DFT results

When rhombohedral AsCuGeS (space group R3m, No. 160) is calculated with HSE06, the computed E_gap is 0.39 eV.
We ran r2SCAN+U on tetragonal As2FeGaO8 (space group I-4, No. 82) and found that its mean atomic volume is 16.9 Å^3/atom.
When the (211) facet of tetragonal ordered AlSb0.5P0.5 (space group I-42d, No. 122) is calculated with r2SCAN, the surface formation energy is 0.88 J m⁻².
We ran r2SCAN+rVV10 on the (102) facet of monoclinic ordered OsTe1.5Se0.5 (space group P21, No. 4) and found that its work function φ is 4.71 eV.
We ran r2SCAN+rVV10 on tetragonal rubidium aluminum tin arsenide (RbAl3Sn2As6) (space group I-4m2, No. 119) and found that its computed E_gap is 0.00 eV.
When monoclinic scandium tin bromide (Sc2Sn3Br12) (space group P21/m, No. 11) is calculated with r2SCAN, the bulk modulus B0 is 9 GPa.
When FeAl5B3As8O32(AsO4) (space group C2) is calculated with r2SCAN+U, the mean atomic volume is 12.6 Å^3/atom.
When rhombohedral strontium cadmium oxide (SrCdO2) (space group R-3m, No. 166) is calculated with HSE06, the computed E_gap is 3.16 eV.
We ran r2SCAN on monoclinic BiO56P16Tl31 (space group Cm, No. 8) and found that its net magnetic moment μ is 0.00 Bohr magnetons per atom.
When the (0001) facet of rhombohedral magnesium vanadium boride (Mg2VB5) (space group R-3m, No. 166) is calculated with r2SCAN, the work function φ is 4.39 eV.
We ran HSE06 on hexagonal rubidium bismuth selenide (RbBiSe2) (space group P63/mmc, No. 194) and found that its computed Eg^dir is 2.06 eV and its computed band gap in the presence of spin-orbit coupling is 1.15 eV.
We ran r2SCAN+U on monoclinic O6TeW (space group P2/c, No. 13) and found that its bulk modulus B0 is 84 GPa.
When rhombohedral Br2CTi2 (space group R-3m, No. 166) is calculated with r2SCAN+rVV10, the computed E_gap is 0.00 eV.
We ran HSE06 on triclinic potassium indium iridium oxide (K15In7Ir8O30) (space group P-1, No. 2) and found that its computed Eg^dir is 2.91 eV and its computed band gap in the presence of spin-orbit coupling is 2.64 eV.
We ran r2SCAN on cubic calcium beryllium tungsten oxide (Ca2BeWO6) (space group Fm-3m, No. 225) and found that its net magnetic moment μ is 0.00 Bohr magnetons per atom.
When the (100) surface of FeGa3O6 (space group P-1) (slab: large) is calculated with the study of adsorption in HSE06 (starting from r2SCAN's structures), the energy of adsorption of OH from the Heyd–Scuseria–Ernzerhof (HSE06) functional is 2.38 eV.
When Y4NiV3O16 (space group C222) is calculated with r2SCAN+U, the shear modulus G is 48 GPa and the Young's modulus E is 128 GPa.
We ran r2SCAN on monoclinic hafnium tin oxide (Hf3SnO8) (space group P2/c, No. 13) and found that its high-frequency dielectric constant is 4.31, its lowest zone-center optical phonon frequency is 94 cm^-1 and its highest zone-centre phonon wavenumber with the longitudinal-optical (LO) correction is 780 cm^-1.
When tetragonal intermetallic PtCuZn2 (space group I4/mmm, No. 139) is calculated with r2SCAN+rVV10, the mean atomic volume is 13.2 Å^3/atom.
When tetragonal thallium titanium oxide (Tl4TiO4) (space group P42/n, No. 86) is calculated with r2SCAN+rVV10, the net magnetic moment μ is 0.00 Bohr magnetons per atom.
We ran r2SCAN on the (010) surface of Na2PdPtCuAg (space group P21/m) (remark: on (010), with the saddle 0.20 eV below the gas) and found that its Ea(H2O(g) dissociative adsorption, r2SCAN) is 0.00 eV.
We ran r2SCAN+rVV10 on triclinic F6O12W5 (space group P1, No. 1) and found that its net magnetic moment μ is 0.00 Bohr magnetons per atom.
We ran r2SCAN on OsGa2 (space group Fddd) and found that its crystallographic density Dx is 12.92 g/cm3 and its atomisation energy per atom is 4.80 eV atom⁻¹.
When Co9S4 (space group I4/m) is calculated with r2SCAN, the net magnetic moment μ is 0.00 Bohr magnetons per atom.
When cubic perovskite KO3Pa is calculated with r2SCAN, the crystallographic density Dx is 6.39 g/cm3 and the atomisation energy per atom is 6.52 eV atom⁻¹.
We ran r2SCAN on Li9In2N5 (space group P-1) and found that its shear modulus G is 48 GPa and its Young's modulus E is 120 GPa.
We ran HSE06 on orthorhombic BiSSe (space group Cmc21, No. 36) and found that its computed Eg^dir is 1.48 eV.
We ran r2SCAN on trigonal FLi7O3 (space group P-3m1, No. 164) and found that its STH binding energy is 1.00 eV and its STH level depth is 2.57 eV.
We ran r2SCAN+rVV10 on CdHSF (space group P63mc) and found that its mean atomic volume is 19.3 Å^3/atom.
We ran r2SCAN on tetragonal titanium cobalt ruthenium boride (TiCoRu2B) (space group P4/mbm, No. 127) and found that its shear modulus G is 138 GPa and its Young's modulus E is 352 GPa.
We ran r2SCAN on the (010) facet of triclinic CaLa7O32SeTa7 (space group P1, No. 1) and found that its surface formation energy is 1.00 J m⁻².
We ran r2SCAN on tetragonal BaHLuO2 (space group P4/mmm, No. 123) and found that its computed E_gap is 2.85 eV.